HfSi2 [Cmcm, #63] (C49 structure, axes c < a < b, in shear on (010) along [100], other stresses relaxed) was studied in r²SCAN, where its relative volume change at 21% shear strain equals 5.2 % and its relative volume change at 22.8% shear strain equals 5.9 %.

the decomposition of Si3H8* to SiH3SiHSiH3* + H* over silicon-terminated tetragonal MoSi2(112) with preadsorbed chlorine (8.1 atoms/nm²) (slab cell with a surface area of 1.24 nm²) was studied in harmonic transition-state theory on rev-vdW-DF2 (remark: this method missed its lab check on clean surfaces' barriers; the layer has a lower arrangement that the search missed; the surface itself rearranges; the layer rearranges into a higher form than its reference, and a lower one may exist; may include a further rebuilding of the surface), where its log10 of the reactive sticking probability at 300 °C, assuming no blocking by the layer equals -17.3.

Within HISS + one-dimensional multiphonon theory with HSE06 coupling, Tc_Si in α-quartz SiO2 [P3_221, #154] (spin state with total moment 3 μB for defect charge 0 and 4 μB for defect charge -1) (remark: from an extrapolated curve; other routes probably dominate; depends on where the coupling is taken; such values missed their lab check badly, and real capture can be far faster) is found to have a σ_n(T = 300 K) for direct multiphonon capture of an electron at a defect of charge 0 of 1.8e-23 cm².

Within r2SCAN on HSE06 geometries, In on Si's site next to Pt on Si's site in diamond cubic Si [Fd-3m] (charge 0, spin 1/2, about Cs symmetry, nucleus: Si with 1 Pt at 2.34 Å and 3 Si at 2.34 to 2.35 Å, with the most spin) (remark: the isotropic part lacks core polarization) is found to have an A_iso(²⁹Si) of -68.9 MHz and a ²⁹Si anisotropic hyperfine parameter b (with A∥ = a + 2b) of -24.3 MHz.

Al_Sc in cubic Sc2O3 (Sc site type: 6 × O at mean 2.12 Å, spin polarization 0 μB at q = 0 and 1 μB at q = -1) was studied in HISS (remark: such values missed their lab check), where its Franck-Condon photoionization energy for electron release from charge -1 equals 1.71 eV and its photon energy of vertical emission on hole capture at charge -1, if radiative equals 4.95 eV.

Within HSE06 on r2SCAN geometries, an O atom (bonded to 1 In and 3 Zn; to 2 In and 2 Zn without the defect; 2.40 Å from the defect) at an O vacancy holding one H (charge +1; as H on metal; the missing O was bonded to 2 In and 2 Zn; nearest metals Zn at 1.9 Å, In at 2.1 Å, In at 2.2 Å, Zn at 2.3 Å and Zn at 3.0 Å) in amorphous indium-zinc oxide (1:1 In:Zn) (remark: such values missed their lab check; a learned potential made the glass) is found to have a ¹⁷O quadrupole coupling constant (C_Q) of -2.78 MHz.

Within rev-vdW-DF2, the SiH3Cl* → SiH2Cl* + H* step on Si-terminated Mo3Si(110) at a N(CH3)2 precoverage of 3.7 nm⁻² (slab cell with a surface area of 1.35 nm²) (remark: this method missed its lab check on clean surfaces' barriers; the layer rearranges into a higher form than its reference, and a lower one may exist; the search may have missed a lower arrangement of the layer) is found to have a reverse reaction barrier with respect to separately adsorbed products of 0.08 eV, an E_a,app (from the gas-phase reactant) of -0.95 eV and a ΔE_TS relative to the clean surface (gas-phase reference for both) of 0.46 eV.

Within HSE06 on r2SCAN geometries, an O atom (bonded to 3 In and 1 Zn; 3.05 Å from the defect) at interstitial H (charge -1; as a hydroxyl; nearest metals Zn at 2.6 Å, Zn at 2.6 Å, In at 2.6 Å, In at 2.6 Å and Ga at 2.7 Å) in amorphous phase of In-Ga-Zn-O with 5:1:3 cation stoichiometry (remark: such values missed their lab check; a learned potential made the glass; metals trap two of the electrons, and in HSE06 such forms are almost never as stable as charge +1; includes a lasting rearrangement of the glass) is found to have a ¹⁷O quadrupole coupling constant (C_Q) of -2.15 MHz.

Within ωB97M-V/SMD//B3LYP-D4 with no outer waters, the aqueous equilibrium [Co(H2O)6]²⁺ + C6H8N3O2⁻ ⇌ [Co(C6H8N3O2)(H2O)3]⁺ + 3 H2O (ligand, in any protonation state: L-histidinate) (remark: this method missed its lab check; the method's mean absolute error on like measurements is 9.3 log units) is found to have a decadic logarithm of the complexation constant at 25 °C of 19.4 and a Δ_rG⦵(25 °C) of -110.7 kJ/mol.

near-interface V_O for SiO2 on the polar c-plane faces of 4H-SiC (2.6 Å from interface 1 on the amorphous SiO2 side, Si-face (0001) 4H-SiC/SiO2 interface) was studied in r²SCAN (remark: one site in one model; the same calculation in HSE06 missed its lab check), where its +2/0 trap level above the valence band edge of 4H-SiC equals 0.24 eV.

The (Li_Mg + H_i) complex in MgO [Fm-3m, #225] (charge 0, Cs symmetry, local vibrational mode: the 2nd highest of 2, a bend or wag of H across its bond to O) was studied in PBEsol at r2SCAN's lattice, where its ω_harm equals 1304 1/cm.

Within HSE06+D3(BJ)//r2SCAN+rVV10, Mn_4 on ML 1T-PtSe2 (without surface reaction) (remark: the same calculation in r2SCAN+rVV10 missed its lab check; rests on an intact structure that is metastable against reacting with the surface; the program warned about an electronic state; its magnetic state differs between methods; the flat form isn't level) is found to have an energy change on going from the flat-lying to the heaped or upright form of -0.10 eV.

hydrolytic cleavage of the Si-P linkage of SiF3-PH2 in water (cluster model of P-doped Si) (associative reaction in pure water with 3 more waters included explicitly) was studied in ωB97M-V/SMD//B3LYP-D4 (remark: this method missed its lab check; the change with temperature is unreliable), where its effective activation Gibbs energy at 80 °C (maximum rise above the lowest preceding minimum, reactants included) equals 58.1 kJ/mol, its per-bond log10 TST rate (rate in s⁻¹) in water alone at T = 80 °C equals 4.3, its effective activation Gibbs energy at 160 °C (maximum rise above the lowest preceding minimum, reactants included) equals 72.0 kJ/mol and its per-bond log10 TST rate (rate in s⁻¹) in water alone at T = 160 °C equals 4.3.

diffusion of the interstitial B along the Σ5 (210)[001] symmetric tilt grain boundary in fluorite NiSi2 was studied in r²SCAN (remark: not checked against measurements; a path might leave an antisite behind), where its energy barrier to migration along [001] equals 1.85 eV and its energy barrier to migration along [1-20] equals 1.85 eV.

The (O_N + V_N) complex in β-Si3N4 (at N sites with 3 Si neighbors (average 1.73 Å) and 3 Si neighbors (average 1.74 Å), spin moment 0 μB in the 0 charge state and 1 μB in the -1 charge state, with the 0 charge state in a metastable structure) was studied in HISS, where its ΔQ (0/-1) equals 2.98 amu^½ Å and its largest atom displacement on changing charge state, 0/-1 equals 0.47 Å.

Within r²SCAN, an O atom (bonded to 3 Ga; 2.79 Å from the defect) at an O vacancy holding one H (charge +1; as H on metal; the missing O was bonded to 3 Ga; nearest metals Ga at 1.9 Å, Ga at 2.0 Å, Ga at 2.1 Å, Ga at 3.0 Å and Ga at 3.5 Å) in amorphous gallium-zinc oxide (5:1 Ga:Zn) (remark: not checked against measurements; a learned potential made the glass; without the cell's charged background, about 0.2 eV higher per unit of positive charge; with the core hole its sign may differ) is found to have an initial-state O 1s core-level binding energy shift relative to the O average in the defect-free film of 0.53 eV and an initial-state ΔBE(O 1s) vs. the same atom without the defect of 0.31 eV.

Within HSE06, the (Mg_Hf + Si_Hf) complex in o-HfO2 [Pca2_1, #29] (charge -3, spin 1/2, about C1 symmetry, nucleus: O with 1 Si at 1.68 Å and 2 Hf at 2.17 to 2.21 Å, 1.68 Å from the atom with the most spin) (remark: the electron may be partly the host's own) is found to have a principal component of A(¹⁷O) with the smallest absolute value of -58.2 MHz, a ¹⁷O principal hyperfine coupling constant (middle by magnitude) of -59.2 MHz, a principal component of A(¹⁷O) with the largest absolute value of -91.4 MHz and a core-polarization contribution to the ¹⁷O isotropic hyperfine coupling constant of 7.64 MHz.

the decomposition of surface-bound CH3OH to surface-bound CH3O and H on Ir(111) with 2.9 coadsorbed CH2CHCH2 per nm² (slab cell with a surface area of 1.03 nm²) was studied in harmonic transition-state theory on r2SCAN+rVV10//rev-vdW-DF2 (remark: the same calculation in rev-vdW-DF2 missed its lab check on clean surfaces' barriers; any barrier to entering the layer is left out), where its log10 of the reactive sticking probability at 300 °C, assuming no blocking by the layer equals -1.8.

(Be_Ca)_2 in wurtzite CaO, 16-f.u. cell (one SQS supercell relaxed to zero stress, P-1 symmetry) was studied in HSE06 on r2SCAN+rVV10 geometries (remark: not checked against measurements; the wurtzite cell's phonons weren't tested), where its calculated bandgap equals 4.73 eV.

One Br atom captured by the N monovacancy in ZrN [Fm-3m, #225] (Br with 6 Zr and 12 N neighbors) was studied in r²SCAN, where its Bader charge on Br equals -0.94 e and its Bader atomic volume of bromine equals 19.0 Å^3.

Within PBEsol, Li/Ti co-doped zinc-blende GaN (4.17% Li and 8.33% Ti, as fractions of cation sites) (zero external stress, random alloy modelled by one Ga42Ti4Li2N48 SQS) (remark: not checked against measurements) is found to have a unit-cell parameter a of 4.508 Å.

a single Ti atom adsorbed on the Al(111) surface at a biaxial tensile strain of 3% was studied in transition-state theory on PBEsol with r2SCAN+rVV10's prefactor (remark: not checked against measurements; the prefactor is assumed, and may be tenfold off), where its site-exchange rate per path with a top-layer atom, 25 °C equals 1.5e+08 s⁻¹, its site-exchange rate per path with a top-layer atom, 100 °C equals 1.1e+09 s⁻¹, its site-exchange rate per path with a top-layer atom, 250 °C equals 1.1e+10 s⁻¹ and its site-exchange rate per path with a top-layer atom, 400 °C equals 4e+10 s⁻¹.

the second transition state in the aqueous cleavage of the Zr-O bond of ZrF3-OSi(OH)3 (a cluster model of a silicate of Zr) by HF2⁻ (3 further explicit waters, etchant at 1 mol/L, a path on which the metal first binds the new group; at this point: Zr-F forms and H transfer) was studied in ωB97M-V/SMD//B3LYP-D4, where its WBI(Zr–O_leaving) equals 0.67, its central Zr atomic charge (IAO) equals 1.85 e, its IAO partial charge of the leaving oxygen atom equals -0.99 e and its bond order (Wiberg) of the nascent Zr–F bond equals 0.10.

Within LAK on r2SCAN geometries, an In atom (bonded to 6 O; 3.77 Å from the defect) at an O vacancy (charge +2; the missing O was bonded to 1 In and 2 Ga; nearest metals Ga at 2.1 Å, Ga at 2.2 Å, In at 2.3 Å, Ga at 3.2 Å and In at 3.5 Å) in amorphous indium-gallium oxide (2:1 In:Ga) (remark: such values missed their lab check, which had only other elements; a learned potential made the glass) is found to have a ¹¹⁵In NQCC (C_Q) of 177 MHz.